Computed values

the O$_6$SnTa$_2$ (010) surface (C2/m, monoclinic) (7.7 Å film) was studied in r²SCAN+rVV10, where its electron affinity equals 2.89 eV.
Experiment gives O2Si (amorphous) an electron affinity of 0.9 eV (298 K). the alpha-cristobalite O$_2$Si (101) surface (P4$_1$2$_1$2, tetragonal) (4.1 Å film) was studied in r2SCAN meta-GGA, where its electron affinity equals 2.26 eV.
the AgS$_2$Sb (001) surface (P2/c, monoclinic) (5.4 Å film) was studied in SCAN, where its electron affinity equals 4.26 eV.
the CuMgP (001) surface (P4/nmm, tetragonal) (12.2 Å film) was studied in r2SCAN meta-GGA, where its electron affinity equals 2.36 eV.
the CaPb$_2$Te$_3$ (10$\bar{1}$0) surface (P$\bar{3}$m1, trigonal) (11.8 Å film) was studied in r²SCAN+SOC, where its electron affinity equals 4.23 eV.
Within HSEsol, the Br$_4$K$_2$Sn (100) surface (C2/m, monoclinic) (18.6 Å film) is found to have an electron affinity of 2.48 eV.
Within DFT (PBEsol), the ordered Hg$_{0.4}$Zn$_{0.6}$Te (11$\bar{2}$0) surface (R3m, rhombohedral) (6.6 Å film) is found to have an electron affinity of 3.84 eV.
the CdPbSn$_2$Te$_4$ (010) surface (C2/m, monoclinic) (4.4 Å film) was studied in r2SCAN meta-GGA, where its electron affinity equals 3.73 eV.